Computed values

CaF2 (P-62m), neutral Ca vacancy (site 1 of 2), 27-atom cell | DFT (PBEsol) | total magnetization of the cell 2 μB | maximum spin magnetic moment on a single atom 0.234 μB
pyrite-type SnO2 (Pa-3), Mg substituting for Sn, 1 in 16 | DFT-LDA | total magnetization of the cell 2 μB | maximum spin magnetic moment on a single atom 0.211 μB
L12 CrPt₃, Cr-site Ag, 1 in every 8 substituted | EV93 (remark: doubtful) | total magnetization of the cell 18.23 μB
21R-silicon carbide, Si-site Bi (site 2 of 7), 14.3% Bi doping | DFT (PBEsol) | total magnetization of the cell 0.995 μB | maximum spin magnetic moment on a single atom 0.413 μB
monoclinic barium magnesium oxide (Ba₂MgO₃) (C2/c, monoclinic), O-site As (site 1 of 4), 1 in every 12 substituted | DFT-LDA (remark: doubtful) | total magnetization of the cell 0.500 μB | maximum spin magnetic moment on a single atom 0.260 μB
trigonal yttrium palladium arsenide (YPdAs) (P31m, trigonal), neutral As vacancy defect (next to 3 Pd and 6 Y), 27-site supercell | hybrid DFT (HSE06) (remark: doubtful) | total magnetization of the cell 0.250 μB | maximum spin magnetic moment on a single atom 0.016 μB
O1-nickel dioxide (P3̄m1, trigonal), Ni-site Zn, 11.1% Zn doping | r2SCAN+D3(BJ) | total magnetization of the cell 2 μB | maximum spin magnetic moment on a single atom 0.288 μB
monoclinic potassium manganese sulfide (K₂Mn₃S₄) (P2/c, monoclinic), neutral interstitial K, 36-site supercell | r2SCAN+rVV10 (remark: not the ground state) | total magnetization of the cell 59 μB | maximum spin magnetic moment on a single atom 4.337 μB
monoclinic AlAsB₂P₂ (P2₁, monoclinic), neutral P vacancy defect (next to 4 B), 48-site supercell | DFT (r2SCAN) | total magnetization of the cell 1 μB | maximum spin magnetic moment on a single atom 0.331 μB
tetragonal Ge₂LaO₈Ta (I4̄, tetragonal), La-site Ba, 1 in every 4 substituted | HISS | total magnetization of the cell 1 μB | maximum spin magnetic moment on a single atom 0.240 μB
cubic calcium pyrotantalate (Ca₂Ta₂O₇) (Fd3̄m, cubic), Ca-site Ni, 1 in every 8 substituted | DFT (r2SCAN) | total magnetization of the cell 2 μB | maximum spin magnetic moment on a single atom 1.617 μB
hexagonal cesium iridium sulfide (CsIrS₂) (P6₃/mmc, hexagonal), S-site Sb, 1 in every 16 substituted | r2SCAN+D3(BJ) (remark: doubtful: the moment doesn't fit the electron count, so bands are partly filled on this k-mesh) | total magnetization of the cell 0.778 μB | maximum spin magnetic moment on a single atom 0.108 μB
orthorhombic rubidium copper hafnium telluride (Rb₂Cu₂HfTe₄) (C222, orthorhombic), Te-site Sb, 1 in every 16 substituted | DFT (PBEsol) | total magnetization of the cell 0.998 μB | maximum spin magnetic moment on a single atom 0.183 μB
monoclinic ordered Sc₀.₅Al₀.₅N (Pm, monoclinic), neutral N vacancy defect (site 1 of 8), 32-site supercell | DFT (r2SCAN) (remark: doubtful) | total magnetization of the cell 0.125 μB | maximum spin magnetic moment on a single atom 0.017 μB
monoclinic Al₂Ga₅P₄Sb₃ (Cm, monoclinic), Sb-site Ge (site 2 of 3), 1 in every 9 substituted | B1WC (remark: doubtful) | total magnetization of the cell 0.000 μB | maximum spin magnetic moment on a single atom 0.001 μB
orthorhombic calcium orthostannate (Ca₂SnO₄) (Pbam, orthorhombic), Sn-site Au, 1 in every 4 substituted | WC | total magnetization of the cell 0.999 μB | maximum spin magnetic moment on a single atom 0.316 μB
LiNbO3-type MgTiO3 (R3c), Ga substituting for Ti, 1 in 8 | optB86b-vdW | total magnetization of the cell 0.999 μB | maximum spin magnetic moment on a single atom 0.163 μB
monoclinic ordered HfSSe₀.₅Te₀.₅ (Pm, monoclinic), Hf-site Nb (next to 2 S, 2 Se and 2 Te), 1 in every 8 substituted | rev-vdW-DF2 (remark: doubtful) | total magnetization of the cell 0.078 μB | maximum spin magnetic moment on a single atom 0.028 μB
tetragonal AlBaFSi (P4/nmm, tetragonal), neutral Si vacancy defect, 32-site supercell | vdW-DF2 (remark: doubtful) | total magnetization of the cell 0.001 μB
Ti4RhCo (P4/mmm), neutral Rh-on-Co antisite, 24-atom cell | DFT (PBEsol) (remark: doubtful) | total magnetization of the cell 0.320 μB | maximum spin magnetic moment on a single atom 0.168 μB
scheelite-type strontium tungstate, W-site Hf, 25% Hf doping | hybrid DFT (HSE06) | total magnetization of the cell 2 μB
monoclinic lanthanum lutetium scandium oxide (La₄LuScO₉) (Cm, monoclinic), O-site P (site 1 of 9), 1 in every 18 substituted | DFT (r2SCAN) | total magnetization of the cell 1 μB | maximum spin magnetic moment on a single atom 0.525 μB
rhombohedral rubidium calcium chloride (RbCaCl₃) (R3c, rhombohedral), neutral Rb vacancy defect, 30-site supercell | PBEsol+D3 | total magnetization of the cell 0.935 μB | maximum spin magnetic moment on a single atom 0.149 μB
orthorhombic ClF₃PdRb₂ (Amm2, orthorhombic), neutral Rb vacancy defect, 28-site supercell | DFT (PBEsol) | total magnetization of the cell 1 μB | maximum spin magnetic moment on a single atom 0.154 μB
cubic BaZrO3 (Pm-3m), P substituting for O, 1 in 24 | DFT (r2SCAN) | total magnetization of the cell 1 μB | maximum spin magnetic moment on a single atom 0.468 μB
orthorhombic chromium antimony triselenide (CrSbSe₃) (Pnma, orthorhombic), Cr-site Zn, 1 in every 8 substituted | DFT (PBEsol) | total magnetization of the cell 20 μB | maximum spin magnetic moment on a single atom 2.819 μB
orthorhombic manganese zinc fluoride (Mn₃ZnF₈) (C222, orthorhombic), neutral F vacancy defect (site 1 of 3), 36-site supercell | DFT (r2SCAN) (remark: not the ground state) | total magnetization of the cell 44 μB | maximum spin magnetic moment on a single atom 4.454 μB
orthorhombic calcium molybdenum oxide (CaMo₂O₄) (Imma, orthorhombic), Mo-site Cr, 1 in every 8 substituted | rev-vdW-DF2 | total magnetization of the cell 0.000 μB | maximum spin magnetic moment on a single atom 2.632 μB
M-type lutetium tantalate (C2/c, monoclinic), Lu-site Hf, 1 in every 4 substituted | DFT-LDA (remark: doubtful) | total magnetization of the cell 0.065 μB | maximum spin magnetic moment on a single atom 0.031 μB
NaNiSO4F (C2/c), neutral Na vacancy, 32-atom cell | r2SCAN+rVV10 (remark: not the ground state) | total magnetization of the cell 7 μB | maximum spin magnetic moment on a single atom 1.625 μB
triclinic FO₄RbS (P1̄, triclinic), S-site P, 25% P doping | BLYP | total magnetization of the cell 1 μB | maximum spin magnetic moment on a single atom 0.296 μB
In8PAs3Sb4 (Pm), neutral Sb vacancy (site 4 of 4), 32-atom cell | hybrid DFT (HSE06) (remark: doubtful) | total magnetization of the cell 0.000 μB | maximum spin magnetic moment on a single atom 0.000 μB